Calculated properties

crystal & case & functional & remark & fluorine 1s ionisation energy referred to the adsorbate-free surface's vacuum level after calibration against a single measured line [eV] \\
\hline
α-cristobalite SiO2(101) with 4.9 Q³ silanols/nm² & F atom (bonded to Al; accepting an H bond from O; one of 2 alike) of intact adsorbed AlF3, coverage 0.61 per nm² & PBEsol ΔSCF on r2SCAN+rVV10 geometries & its lab check passed, but had no case like this & 691.51 \\